With r²SCAN with HSE06 band edges, we obtain for Mo on Al's site in InAlP2 (P-4m2) (remark: such peaks were too low in GaN) an emission peak energy for radiative hole capture in charge state 0 of 1.15 eV.